Simulation summary

Q: What does r²SCAN+U give for Y2MgMnO6 in C2/m?
A: The mean electron mass is 5.90 electron masses.